DFT results

We ran PBEsol ΔSCF on r2SCAN geometries on Si on Al's site next to interstitial O in alpha-Al2O3 in R-3c (charge -1, atom: O with 4 Al at 1.86 to 1.97 Å and 3 O at 2.16 to 2.28 Å, part of the defect) (remark: such values missed their lab check) and found that its O 1s core-level shift relative to the perfect crystal is -1.63 eV. When an O atom (in a molecule with no bond to the surface; bonded to C; one of 6 alike) of intact adsorbed dicobalt hexacarbonyl tert-butylacetylene on amorphous SiO2 with a surface OH density of 4.1 nm⁻² (coverage 0.69 per nm²) is calculated with PBEsol ΔSCF on r2SCAN+rVV10 geometries (remark: not checked against measurements; one small patch, and a learned potential made the glass; the surface is metastable, as it has a lower form), the core-level O 1s binding-energy shift (relative to O bonded to C in gaseous CCTBA) is -0.59 eV. When Hf on Ga's site in InGaZnO4 in P2/m (Ga and Zn ordered in rows, charge +1, atom: O with 1 Ga at 1.90 Å, 2 Zn at 2.04 Å and 1 Hf at 2.18 Å, 2.2 Å from the defect) is calculated with HSE06 ΔSCF on r2SCAN geometries (remark: such values missed their lab check), the O 1s binding energy shift with respect to the corresponding site in the pristine bulk is 0.85 eV and the O 1s core-level binding energy shift relative to the average over O sites in the perfect crystal is 0.91 eV. We ran PBEsol ΔSCF on HSE06 geometries on an O atom (bonded to 3 Ga at 1.79 to 1.94 Å; 1.0 Å into the β-Ga2O3 from the interface) in a stack of amorphous SiO2 on (010) β-Ga2O3 (remark: atoms' shifts narrowly missed their lab check; one small model of the interface) and found that its ΔE_B(O 1s) relative to the average inside β-Ga2O3 is -0.57 eV, its initial-state part of the O 1s shift (relative to the mean line inside the β-Ga2O3) is -0.74 eV and its final-state (screening) part of the O 1s shift (relative to the mean line inside the β-Ga2O3) is 0.17 eV. When an O atom (bonded to 2 Si at 1.62 to 1.64 Å with an angle of 127°; 2.3 Å from the defect's centre; 2.3 Å into the amorphous SiO2 from the interface) at an O vacancy (charge 0; 0.6 Å into the amorphous SiO2 from the interface) in a stack of Si(110)–SiO2 interface is calculated with HSE06 ΔSCF (remark: atoms' shifts narrowly missed their lab check; one small model of the interface), the XPS binding-energy shift of O 1s from the same atom's defect-free value is -0.19 eV. When an O atom (bonded to 1 W at 1.98 Å and 3 Hf at 2.16 to 2.55 Å; 2.2 Å into the amorphous HfO2 from the electrode's outer plane) in a stack of W(110)/a-HfO2/W(110) is calculated with LAK ΔSCF on r2SCAN geometries (remark: atoms' shifts narrowly missed their lab check; one small model of the interface; the stack has a lower, rebuilt form; the shift's zero is unsure by a few tenths of an eV), the E_B − ⟨E_B⟩ for O 1s (average taken in amorphous HfO2, 3–5.5 Å from the metal) is -0.16 eV. When an O atom (bonded to 2 Ga at 1.86 to 1.96 Å and 1 Zn at 1.93 Å; 3.1 Å from the defect's centre; 3.4 Å into the amorphous InGaZnO4 from the interface) at an O vacancy with added 2 F (charge 0; 2.9 Å into the amorphous InGaZnO4 from the interface) in a stack of bilayer model 2 of a-SiO2 on top of a-InGaZnO4 is calculated with PBEsol ΔSCF on HSE06 geometries (remark: atoms' shifts narrowly missed their lab check; one small model of the interface; includes a wider rearrangement of the stack), the XPS binding-energy shift of O 1s from the same atom's defect-free value is -0.65 eV, the initial-state part of the defect-induced O 1s BE shift (same atom, with vs. without the defect) is -0.90 eV and the screening part of the defect-induced O 1s core-level shift (same atom, with vs. without the defect) is 0.25 eV. We ran r2SCAN ΔSCF on r2SCAN+rVV10 geometries on an O atom (bonded to H and S) of intact adsorbed MeSO3H on clean (110) surface of molybdenum (coverage 0.89 per nm²) (remark: not checked against measurements; at best metastable, as a reacted form is lower) and found that its core-level O 1s binding-energy shift (relative to O bonded to H and S in gaseous MeSO3H, after adding the adsorbate-free surface's work function) is -1.79 eV, its initial-state part of the O 1s shift (relative to O bonded to H and S in gaseous MeSO3H, after adding the adsorbate-free surface's work function) is 1.43 eV and its final-state (screening) part of the O 1s shift (relative to O bonded to H and S in gaseous MeSO3H, after adding the adsorbate-free surface's work function) is -3.22 eV. We ran LAK ΔSCF on r2SCAN geometries on an O atom (neighbours Ga at 1.83 Å (which has 4 O), Ga at 1.87 Å (5 O), Ga at 2.01 Å (6 O)) in In-Ga-Zn oxide (amorphous, 1:4:1 metal atomic ratio) (defect-free, quenched sample 2) (remark: not checked against measurements; a learned potential made the glass) and found that its core-electron binding energy shift ΔCEBE of O 1s from the O mean in the defect-free film is -0.17 eV. We ran r2SCAN ΔSCF on HSE06 geometries on an O atom (bonded to 1 Al at 1.90 Å and 2 In at 2.00 to 2.10 Å; 2.8 Å from the defect's centre; 0.6 Å into the amorphous In3GaZn2O8 from the interface) at an O vacancy with added F (charge +1; 2.6 Å into the amorphous In3GaZn2O8 from the interface) in a stack of Al2O3 on In3GaZn2O8 (both amorphous) (remark: atoms' shifts narrowly missed their lab check; one small model of the interface) and found that its O 1s chemical shift from the average binding energy in the bulk-like region of the amorphous In3GaZn2O8 in the absence of the defect is 0.30 eV. We ran PBEsol ΔSCF on HSE06 geometries on an O atom (bonded to 2 Si at 1.64 to 1.66 Å with an angle of 141°; 4.2 Å from the defect's centre; 0.1 Å into the Si from the interface) at a Si dangling bond (backed by three Si) (charge -1; 0.3 Å into the Si from the interface) in a stack of Si(001)–HfSiO4 interface (remark: atoms' shifts narrowly missed their lab check; one small model of the interface; includes this model's interface dipole) and found that its O 1s chemical shift from the average binding energy in the bulk-like region of the amorphous HfSiO4 in the absence of the defect is -0.67 eV, its O 1s ΔBE (initial-state part, ref. mean BE inside a-HfSiO4 without the defect) is -0.09 eV and its O 1s final-state shift, referenced to the mean peak position in the interior of the pristine amorphous HfSiO4 is -0.58 eV. We ran PBEsol ΔSCF on HSE06 geometries on an O atom (bonded to 2 Hf at 2.08 to 2.23 Å and 2 Zr at 2.14 to 2.27 Å; 2.6 Å from the defect's centre; 5.1 Å into the orthorhombic Hf0.5Zr0.5O2 from the interface) at an O vacancy (charge +2; 5.7 Å into the orthorhombic Hf0.5Zr0.5O2 from the interface) in a stack of o-Hf0.5Zr0.5O2(100) on a-SiO2 (remark: atoms' shifts narrowly missed their lab check; one small model of the interface; the alloy is an ordered stand-in; atoms move off their sites; the defect has rebonded away from its first site) and found that its core-level O 1s binding-energy shift (relative to the mean line inside the orthorhombic Hf0.5Zr0.5O2 without the defect) is 0.44 eV, its initial-state part of the O 1s shift (relative to the mean line inside the orthorhombic Hf0.5Zr0.5O2 without the defect) is 0.42 eV and its final-state relaxation contribution to the O 1s binding energy shift relative to the average for atoms inside pristine orthorhombic Hf0.5Zr0.5O2 is 0.02 eV. When an O atom (of a hydroxyl; neighbours Zn at 2.02 Å (which has 4 O), Zn at 2.27 Å (5 O), In at 2.30 Å (6 O); H at 0.972 Å; 0.97 Å from the defect) at interstitial H (charge -1; as a hydroxyl; nearest metals Zn at 2.5 Å, In at 2.5 Å, Zn at 2.6 Å, Zn at 2.6 Å and In at 2.7 Å) in In-Ga-Zn oxide (amorphous, 1:1:4 metal atomic ratio) is calculated with LAK ΔSCF on r2SCAN geometries (remark: a learned potential made the glass; it may ionize in a larger cell; metals trap two of the electrons, and in HSE06 such forms are almost never as stable as charge +1; includes a lasting rearrangement of the glass; without the cell's charged background, about 0.2 eV higher per unit of positive charge), the core-electron binding energy shift ΔCEBE of O 1s from the O mean in the defect-free film is 1.08 eV. We ran LAK ΔSCF on r2SCAN geometries on an O atom (of a hydroxyl; neighbours In at 2.16 Å (which has 6 O), In at 2.18 Å (5 O); H at 0.986 Å; 0.99 Å from the defect) at interstitial H (charge -1; as a hydroxyl; nearest metals In at 2.6 Å, In at 2.6 Å, Zn at 2.7 Å, In at 2.7 Å and In at 2.9 Å) in In-Zn-O in the amorphous phase (In:Zn at. ratio 1:1) (remark: a learned potential made the glass; it may ionize in a larger cell; metals trap two of the electrons, and in HSE06 such forms are almost never as stable as charge +1; without the cell's charged background, about 0.2 eV higher per unit of positive charge) and found that its core-electron binding energy shift ΔCEBE of O 1s from the O mean in the defect-free film is 0.92 eV. When an O atom (of a hydroxyl; neighbours Zn at 1.94 Å (which has 4 O), In at 2.33 Å (4 O), In at 2.47 Å (7 O); H at 0.976 Å; 0.98 Å from the defect) at interstitial H (charge -1; as a hydroxyl; nearest metals Zn at 2.4 Å, Zn at 2.5 Å, In at 2.6 Å, In at 2.6 Å and In at 2.8 Å) in In-Zn-O in the amorphous phase (In:Zn at. ratio 1:2) is calculated with LAK ΔSCF on r2SCAN geometries (remark: a learned potential made the glass; it may ionize in a larger cell; metals trap two of the electrons, and in HSE06 such forms are almost never as stable as charge +1; includes a lasting rearrangement of the glass; without the cell's charged background, about 0.2 eV higher per unit of positive charge), the core-electron binding energy shift ΔCEBE of O 1s from the O mean in the defect-free film is 0.82 eV. When an O atom (of a hydroxyl; neighbours Zn at 2.07 Å (which has 4 O), Zn at 2.11 Å (4 O), In at 2.23 Å (5 O); H at 0.992 Å; 0.99 Å from the defect) at interstitial H (charge -1; as a hydroxyl; nearest metals Zn at 2.1 Å, In at 2.4 Å, Zn at 2.5 Å, Zn at 2.6 Å and Zn at 2.9 Å) in In-Ga-Zn oxide (amorphous, 5:1:6 metal atomic ratio) is calculated with LAK ΔSCF on r2SCAN geometries (remark: a learned potential made the glass; the structure isn't a minimum in HSE06; it may ionize in a larger cell; metals trap two of the electrons, and in HSE06 such forms are almost never as stable as charge +1; includes a lasting rearrangement of the glass; without the cell's charged background, about 0.2 eV higher per unit of positive charge), the core-electron binding energy shift ΔCEBE of O 1s from the O mean in the defect-free film is 1.95 eV.